First-principles data

## reactant complex of the gas-phase abstraction Cu(acac)2 + CH3 → Cu(CH3C(O)CHC(CH2)O)(acac) + CH4, triplet; acac: acetylacetonate
ωB97X-D3(BJ) results
r(C–H) of the scissile bond: 1.10 Å
Mayer bond order of the C–H bond broken in the reaction: 0.95
distance between the C and H atoms that become bonded in the reaction: 4.56 Å
MBO of the C–H bond that forms in the reaction: 0.00

## gas-phase abstraction Ni(dmap)2 + OH → Ni(CH3N(CH3)CHCH(CH3)O)(dmap) + H2O, dmap: 1-dimethylamino-2-propoxide
ωB97X-D3(BJ) results
length of the first reactant's carbon–hydrogen bond undergoing reaction: 1.10 Å
Mayer bond order (MBO) of the reactive C–H bond in the first reactant: 0.90
Ni Hirshfeld charge (first reactant): 0.17 e
Hirshfeld charge q(C) at the first reactant's reaction site: -0.03 e

## the transition state of the gas-phase abstraction Ru(CH2CHCHCH2)(PhEt) + Cl → Ru(cyclo[C(CHCH3)CHCHCHCHCH])(CH2CHCHCH2) + HCl, doublet path; PhEt: ethylbenzene
ωB97X-D3(BJ) results
d(C–H) of the breaking bond: 1.60 Å
breaking-bond C-H MBO: 0.26
forming Cl–H bond length: 1.42 Å
Mayer's bond order for the nascent chlorine-hydrogen bond: 0.69

## transition state of the gas-phase abstraction Ir(acac)(CO)2 + NH2 → Ir(CH3C(O)CHC(CH2)O)(CO)2 + NH3, doublet path; acac: acetylacetonate
ωB97X-D3(BJ) results
d(C–H) of the breaking bond: 1.29 Å
breaking-bond C-H MBO: 0.58
forming N–H bond length: 1.31 Å
Mayer's bond order for the nascent nitrogen-hydrogen bond: 0.48

## transition state for the gas-phase abstraction reaction Zn(C2H5)2 + CH3 → Zn(CH3CH)(C2H5) + CH4, doublet-state reaction
ωB97X-D3(BJ) results
d(C–H) of the breaking bond: 1.29 Å
breaking-bond C-H MBO: 0.56
forming C–H bond length: 1.43 Å
Mayer's bond order for the nascent carbon-hydrogen bond: 0.47

## the reactant complex of the gas-phase abstraction Rh(cod)Cp + CH3 → Rh(cyclo[CH2CH2CHCHCH2CHCHCH])Cp + CH4, doublet; cod: 1,5-cyclooctadiene
ωB97X-D3(BJ) results
r(C–H) of the scissile bond: 1.10 Å
Mayer bond order of the C–H bond broken in the reaction: 0.93
distance between the C and H atoms that become bonded in the reaction: 2.97 Å
MBO of the C–H bond that forms in the reaction: 0.00

## transition state of the gas-phase abstraction Ru(dmbd)(CO)3 + OH → Ru(CH3C(CH2)C(CH2)CH2)(CO)3 + H2O, doublet path; dmbd: 2,3-dimethylbutadiene
ωB97X-D3(BJ) results
d(C–H) of the breaking bond: 1.19 Å
breaking-bond C-H MBO: 0.73
forming O–H bond length: 1.38 Å
Mayer's bond order for the nascent oxygen-hydrogen bond: 0.32

## product complex for SiCl3(CH2CH2CH3) + Si(O)(OSiH3)3 → SiCl3(CH2CH2CH2) + Si(OH)(OSiH3)3 in the gas phase, doublet; second reactant: a molecular model of a non-bridging oxygen, which is an Si-O radical; surface modeled: silica
ωB97X-D3(BJ) results
r(C–H) of the scissile bond: 2.17 Å
Mayer bond order of the C–H bond broken in the reaction: 0.12
distance between the O and H atoms that become bonded in the reaction: 0.97 Å
MBO of the O–H bond that forms in the reaction: 0.89

## the product complex of the gas-phase abstraction Ru(CH2CHCHCH2)(PhEt) + OH → Ru(cyclo[C(CHCH3)CHCHCHCHCH])(CH2CHCHCH2) + H2O, doublet; PhEt: ethylbenzene
ωB97X-D3(BJ) results
r(C–H) of the scissile bond: 3.69 Å
Mayer bond order of the C–H bond broken in the reaction: 0.00
distance between the O and H atoms that become bonded in the reaction: 0.98 Å
MBO of the O–H bond that forms in the reaction: 0.95

## transition state of the gas-phase abstraction Sc(MeCp)3 + H → Sc(cyclo[C(CH2)CHCHCHCH])(MeCp)2 + H2, doublet-state reaction
ωB97X-D3(BJ) results
d(C–H) of the breaking bond: 1.28 Å
breaking-bond C-H MBO: 0.58
interatomic distance of the nascent H-H bond: 1.04 Å
Mayer BO (H-H, forming): 0.35

## the reactant complex of the gas-phase abstraction Ta((CH3)3CN)(N(CH3)2)3 + H → Ta((CH3)3CN)(CH3NCH2)(N(CH3)2)2 + H2, doublet
ωB97X-D3(BJ) results
r(C–H) of the scissile bond: 1.10 Å
Mayer bond order of the C–H bond broken in the reaction: 0.94
internuclear distance R(H–H) of the bond created by the reaction: 2.83 Å
Mayer bond index for the H-H bond formed by the reaction: 0.00

## reactant complex of the gas-phase abstraction Ir(MeCp)(chd) + CH3 → Ir(cyclo[CH2CHCHCHCHCH])(MeCp) + CH4, doublet; chd: 1,3-cyclohexadiene
ωB97X-D3(BJ) results
r(C–H) of the scissile bond: 1.10 Å
Mayer bond order of the C–H bond broken in the reaction: 0.94
distance between the C and H atoms that become bonded in the reaction: 3.05 Å
MBO of the C–H bond that forms in the reaction: 0.00

## the product complex of the gas-phase abstraction Ni(dmap)2 + OH → Ni(CH3N(CH3)CH2C(CH3)O)(dmap) + H2O, doublet; dmap: 1-dimethylamino-2-propoxide
ωB97X-D3(BJ) results
r(C–H) of the scissile bond: 3.91 Å
Mayer bond order of the C–H bond broken in the reaction: 0.00
distance between the O and H atoms that become bonded in the reaction: 1.02 Å
MBO of the O–H bond that forms in the reaction: 0.88

## reactant complex of the gas-phase abstraction Pt(acac)2 + OH → Pt(CH3C(O)CHC(CH2)O)(acac) + H2O, doublet; acac: acetylacetonate
ωB97X-D3(BJ) results
r(C–H) of the scissile bond: 1.10 Å
Mayer bond order of the C–H bond broken in the reaction: 0.95
distance between the O and H atoms that become bonded in the reaction: 3.37 Å
MBO of the O–H bond that forms in the reaction: 0.00

## the transition state of the gas-phase abstraction Ir(acac)(cod) + H → Ir(CH3C(O)CHC(CH2)O)(cod) + H2, doublet path; acac: acetylacetonate, cod: 1,5-cyclooctadiene
ωB97X-D3(BJ) results
d(C–H) of the breaking bond: 1.32 Å
breaking-bond C-H MBO: 0.51
interatomic distance of the nascent H-H bond: 0.97 Å
Mayer BO (H-H, forming): 0.48

## gas-phase abstraction Ru(EtCp)(dmpd) + H → Ru(CH3C(CH2)CHC(CH2)CH2)(EtCp) + H2, dmpd: 2,4-dimethylpentadienyl
ωB97X-D3(BJ) results
length of the first reactant's carbon–hydrogen bond undergoing reaction: 1.10 Å
Mayer bond order (MBO) of the reactive C–H bond in the first reactant: 0.96
Ru Hirshfeld charge (first reactant): 0.34 e
Hirshfeld charge q(C) at the first reactant's reaction site: -0.11 e

## reactant complex of the gas-phase abstraction Ru(C2H5)Cp(CO)2 + OH → Ru(C2H4)Cp(CO)2 + H2O, multiplicity = 2
ωB97X-D3(BJ) results
r(C–H) of the scissile bond: 1.10 Å
Mayer bond order of the C–H bond broken in the reaction: 0.97
distance between the O and H atoms that become bonded in the reaction: 5.06 Å
MBO of the O–H bond that forms in the reaction: 0.00

## gas-phase abstraction Ru(CH2CHCHCH2)(PhEt) + OH → Ru(cyclo[C(CHCH3)CHCHCHCHCH])(CH2CHCHCH2) + H2O, PhEt: ethylbenzene
ωB97X-D3(BJ) results
length of the first reactant's carbon–hydrogen bond undergoing reaction: 1.10 Å
Mayer bond order (MBO) of the reactive C–H bond in the first reactant: 0.94
Ru Hirshfeld charge (first reactant): 0.32 e
Hirshfeld charge q(C) at the first reactant's reaction site: -0.07 e

## transition state of the gas-phase abstraction Si(CH3)3(N(CH3)2) + OH → Si(CH2)(CH3)2(N(CH3)2) + H2O, doublet-state reaction
ωB97X-D3(BJ) results
d(C–H) of the breaking bond: 1.24 Å
breaking-bond C-H MBO: 0.62
forming O–H bond length: 1.29 Å
Mayer's bond order for the nascent oxygen-hydrogen bond: 0.40

## transition state of the gas-phase abstraction Pt(CH3)2(cod) + H → Pt(CH2)(CH3)(cod) + H2, doublet path; cod: 1,5-cyclooctadiene
ωB97X-D3(BJ) results
d(C–H) of the breaking bond: 1.33 Å
breaking-bond C-H MBO: 0.51
interatomic distance of the nascent H-H bond: 0.97 Å
Mayer BO (H-H, forming): 0.43

## reactant complex of the gas-phase abstraction Ir(MeCp)(chd) + CH3 → Ir(cyclo[C(CH2)CHCHCHCH])(chd) + CH4, doublet; chd: 1,3-cyclohexadiene
ωB97X-D3(BJ) results
r(C–H) of the scissile bond: 1.10 Å
Mayer bond order of the C–H bond broken in the reaction: 0.96
distance between the C and H atoms that become bonded in the reaction: 2.84 Å
MBO of the C–H bond that forms in the reaction: 0.02

## reactant complex of the gas-phase abstraction Ir(acac)(CO)2 + OH → Ir(CH3C(O)CHC(CH2)O)(CO)2 + H2O, doublet; acac: acetylacetonate
ωB97X-D3(BJ) results
r(C–H) of the scissile bond: 1.10 Å
Mayer bond order of the C–H bond broken in the reaction: 0.95
distance between the O and H atoms that become bonded in the reaction: 4.20 Å
MBO of the O–H bond that forms in the reaction: 0.00

## intermediate of the gas-phase oxidative addition Ir(acac)(CO) + CH4 → IrH(acac)(CH3)(CO), singlet, with both the old and the new bonds; acac: acetylacetonate
ωB97X-D3(BJ) results
r(C–H) of the scissile bond: 1.19 Å
Mayer bond order of the C–H bond broken in the reaction: 0.69
distance between the Ir and C atoms that become bonded in the reaction: 2.34 Å
MBO of the Ir–C bond that forms in the reaction: 0.36
distance between the Ir and H atoms that become bonded in the reaction: 1.75 Å
MBO of the Ir–H bond that forms in the reaction: 0.35

## gaseous CH3C(CH3)C(CH3)CH3
PBE0-D3(BJ) results
C-H bond distance: 1.09 Å
smallest C-C internuclear separation: 1.340 Å
longest carbon-carbon bond length: 1.50 Å

## transition state of the gas-phase abstraction Mo((CH3)3CN)2(N(CH3)2)2 + H → Mo(CH3C(CH2)(CH3)N)((CH3)3CN)(N(CH3)2)2 + H2, doublet-state reaction
ωB97X-D3(BJ) results
d(C–H) of the breaking bond: 1.41 Å
breaking-bond C-H MBO: 0.42
interatomic distance of the nascent H-H bond: 0.92 Å
Mayer BO (H-H, forming): 0.57

## the transition state of the gas-phase abstraction Ru(chd)(CO)3 + OH → Ru(cyclo[CH2CHCHCHCHCH])(CO)3 + H2O, doublet path; chd: 1,3-cyclohexadiene
ωB97X-D3(BJ) results
d(C–H) of the breaking bond: 1.17 Å
breaking-bond C-H MBO: 0.76
forming O–H bond length: 1.46 Å
Mayer's bond order for the nascent oxygen-hydrogen bond: 0.28

## gaseous cyclo[C(CCH2)CHCHCHCH]
PBE0-D3(BJ) results
C-H bond distance: 1.08 Å
smallest C-C internuclear separation: 1.290 Å
longest carbon-carbon bond length: 1.46 Å

## reactant complex of the gas-phase abstraction Ru(cymene)(tmm) + OH → Ru(cyclo[C(C(CH3)2)CHCHC(CH3)CHCH])(tmm) + H2O, doublet; cymene: p-cymene, tmm: trimethylenemethane
ωB97X-D3(BJ) results
r(C–H) of the scissile bond: 1.10 Å
Mayer bond order of the C–H bond broken in the reaction: 0.93
distance between the O and H atoms that become bonded in the reaction: 4.24 Å
MBO of the O–H bond that forms in the reaction: 0.00

## gas-phase abstraction Ru(dmpd)2 + H → Ru(CH3C(CH2)CHC(CH2)CH2)(dmpd) + H2, dmpd: 2,4-dimethylpentadienyl
ωB97X-D3(BJ) results
length of the first reactant's carbon–hydrogen bond undergoing reaction: 1.10 Å
Mayer bond order (MBO) of the reactive C–H bond in the first reactant: 0.95
Ru Hirshfeld charge (first reactant): 0.38 e
Hirshfeld charge q(C) at the first reactant's reaction site: -0.11 e

## the transition state of the gas-phase abstraction Mo(N(CH3)2)4 + OH → Mo(CH3NCH2)(N(CH3)2)3 + H2O, doublet path
ωB97X-D3(BJ) results
remark: spin-contaminated
d(C–H) of the breaking bond: 1.56 Å
breaking-bond C-H MBO: 0.43
forming O–H bond length: 1.11 Å
Mayer's bond order for the nascent oxygen-hydrogen bond: 0.61

## TS of the oxidative addition W(CO)5(g) + CH4(g) → WH(CH3)(CO)5(g), singlet PES
ωB97X-D3(BJ) results
d(C–H) of the breaking bond: 1.78 Å
breaking-bond C-H MBO: 0.20
forming W–C bond length: 2.37 Å
Mayer's bond order for the nascent tungsten-carbon bond: 0.73
forming W–H bond length: 1.72 Å
Mayer's bond order for the nascent tungsten-hydrogen bond: 0.61

## gas-phase reaction Si(CH3)2(N(CH3)2)2 + Si(O)(OSiH3)3 → Si(CH3)2(N(CH3)2)(N(CH2)(CH3)) + Si(OH)(OSiH3)3, second reactant: a molecular model of a non-bridging oxygen, which is an Si-O radical; surface modeled: silica
ωB97X-D3(BJ) results
length of the first reactant's carbon–hydrogen bond undergoing reaction: 1.11 Å
Mayer bond order (MBO) of the reactive C–H bond in the first reactant: 0.95
Hirshfeld charge q(C) at the first reactant's reaction site: -0.07 e